DFT results

Task: estimate the r2SCAN result for Ga2ScAlO6 [R3, rhombohedral] (R3 order with 100% unlike pairs) (remark: doubtful: it includes the strain energy of another functional's geometry).
Answer: energy measured from that of the R3 ordering with an unlike-pair fraction of 75% 4.250 meV atom⁻¹